Simulation summary

formula; symmetry; system; functional; remark; energy ΔE above the bulk crystalline phase (T = 0 K) [eV atom⁻¹]; energy relative to bulk, normalised to the nominal surface area (T = 0 K) [J m-2]
cubic titanium(III) nitride; No. 225; freestanding nanowire (growth direction [110], diameter 0.49 nm), 6 atoms per repeat, as Ti3N3; RPBE on rescaled r2SCAN geometries; not checked against measurements; 1.153; 2.35